Calculated properties

compound, symmetry, method, mean nearest-neighbour (NN) distance of bromine for a coordination number of 2 [Å]
Ni4Br5Cl3, "P1, triclinic", r²SCAN+rVV10, 2.335